Calculated properties

## NH₂- and H-passivated Si(100)-2×1 with one of each per dimer, lined up on opposite sides of the dimer row, reaction N-H* + ZrCl4 → N-ZrCl3* + HCl (first ligand exchange), in-plane supercell area of 1.18 nm²
transition-state theory on HSE06-D3(BJ)//r2SCAN+rVV10 with a ωB97M-V cluster correction results
remark: r2SCAN+rVV10 missed its lab check on barriers; a higher saddle may lie on the way; the products lie above the transition state
log10(k/s⁻¹) from the adsorbed state at 100 °C: -5.3
log10(k/s⁻¹) from the adsorbed state at 200 °C: -1.6
log10(k/s⁻¹) from the adsorbed state at 300 °C: 0.8
log10(k/s⁻¹) from the adsorbed state at 400 °C: 2.4